* SiGe [No. 1]: DFT-PBE mixing enthalpy (reference states: Ge and Si, both in space group R-3) 29.62 meV atom⁻¹